First-principles data

stillwellite-type LaSiBO₅ in P3₁, neutral vacant O site, at the O-rich extreme
functional: r2SCAN meta-GGA
formation energy: 5.91 eV

monoclinic Ba₁₂Mg₂ZrAs₈Te₄ in P2
functional: r2SCAN+rVV10
volume per atom: 36.2 Å3/atom

Ta2Si3As in P21/m
functional: r2SCAN meta-GGA
volume per atom: 15.7 Å3/atom

rhombohedral Mg₂In₂Se₅ in R3m
functional: r2SCAN+U+rVV10
E_f: -1.00 eV per atom

orthorhombic Y₃Zr₂Sn₂Sb in Cmcm, (100) face
functional: r2SCAN meta-GGA
remark: on the Y side of (100), next to Y and Zr
r2SCAN final-state (FS) energy of CH₄ split into neighbouring adsorbates: -0.90 eV

trigonal CaCdZnAs₂ in P3m1
functional: r2SCAN meta-GGA
net spin moment: 0.00 μ_B/atom

TaSi4N7 in F-43m
functional: HSE06 hybrid DFT
calculated energy gap: 3.03 eV

hexagonal Mo₅P₆ in P-62m
functional: r2SCAN meta-GGA
density ρ: 6.52 g/cc
formation energy with respect to competing phases: 140 meV per atom
crystal binding energy relative to isolated atoms: 4.93 eV per atom
electronic DOS g(EF): 0.31 per eV per atom

trigonal Ti₅C₄O₂ in P-3m1, (0001) face
functional: BEEF-vdW, on RPBE's structures
E_ads(H) from BEEF-vdW: -0.20 eV

cubic Mg₂Hg₂OF₆ in Fd-3m
functional: r2SCAN meta-GGA
volume per atom: 12.4 Å3/atom

LiBeVO4 in I-4
functional: r2SCAN meta-GGA
volume per atom: 11.0 Å3/atom

tetragonal Co₈Si in I4/mmm
functional: r2SCAN meta-GGA
E_f: -0.05 eV per atom

PbCd2S3 in P-3m1
functional: HSE06 hybrid DFT
calculated energy gap: 1.30 eV

monoclinic Li₁₀Co(AsO₄)₄ in Pm
functional: r2SCAN+U
maximum atomic magnetic moment μ_max: 2.52 μ_B
magnetization: 0.00 T
magnetic energy difference ΔE = E_other − EFM (lowest-energy other order): -2 meV per magnetic atom

orthorhombic CaZn₄O₅ in Cmc2₁
functional: HSE06 hybrid DFT
calculated energy gap: 3.04 eV

Ta2Nb3Ni17TlSb2 in P4/mmm
functional: r2SCAN meta-GGA
volume per atom: 14.0 Å3/atom

cubic ordered Mg₀.₇₅Zn₀.₂₅Te in P-43m, (110) face, against: water
functional: band alignment (HSE06, as a correction to r2SCAN+rVV10)
HER driving force of conduction-band electrons at pH 7 from HSE06: 0.65 eV
HSE06 driving force for water oxidation at pH 7: 0.94 eV
limiting overpotential available for splitting neutral water on the most stable crystal face at the HSE06 level: 0.65 eV

rhombohedral Ca₂La₁₂PtTe₁₃ in R-3
functional: r2SCAN+rVV10
volume per atom: 33.2 Å3/atom

Cu(NO3)2 in I41/a, (001) surface
functional: r2SCAN+U
ionization potential (IP): 7.72 eV

orthorhombic CsCu₂NbS₄ in P222₁
functional: r2SCAN+rVV10
volume per atom: 27.4 Å3/atom

monoclinic TaNi₄IrCuTe₂ in C2/m
functional: r2SCAN meta-GGA
incompressibility: 115 GPa

inverse spinel copper(II) gallate in Imma, (100) face
functional: r2SCAN meta-GGA
E_surf: 1.12 J/m^2

Ca3SnS4 in Pm-3m
functional: r2SCAN meta-GGA
G: 38 GPa
E-modulus: 94 GPa

triclinic Ba₈Bi₂O₁₁ in P-1, (-212) face
functional: r2SCAN meta-GGA
remark: on (−212), next to Ba and O
r2SCAN final-state (FS) energy of H₂ split into neighbouring adsorbates: -0.47 eV

Li4Ge(C6H4O2N)(C6H4O3N)3·4H2O in P1
functional: r2SCAN+D4
density ρ: 1.67 g/cc
formation energy with respect to competing phases: 284 meV per atom

SrO2 in I4/mmm
functional: HSE06 hybrid DFT
calculated minimum vertical gap between the valence and conduction bands: 4.68 eV

hexagonal Ti₂AlB₆ in P6/mmm
functional: r2SCAN meta-GGA
density ρ: 4.07 g/cc
formation energy with respect to competing phases: 41 meV per atom
crystal binding energy relative to isolated atoms: 6.28 eV per atom
electronic DOS g(EF): 0.16 per eV per atom

hexagonal Hf₄C₃As in P6₃/mmc
functional: r2SCAN meta-GGA
E_f: -1.12 eV per atom

Rh2CoGe in Fm-3m
functional: r2SCAN meta-GGA
E_f: -0.29 eV per atom

tetragonal ordered Mn₃Ge₀.₅Si₀.₅ in P4/mmm
functional: r2SCAN meta-GGA
maximum atomic magnetic moment μ_max: 3.55 μ_B
magnetization: 0.26 T
magnitude of the spin polarisation P at the Fermi energy: 70 %
magnetic energy difference ΔE = E_other − EFM (lowest-energy other order): -193 meV per magnetic atom

hexagonal SrBe₄SnO₇ in P6₃mc
functional: r2SCAN+rVV10
volume per atom: 9.1 Å3/atom

BS in P-3c1
functional: rev-vdW-DF2
net spin moment: 0.00 μ_B/atom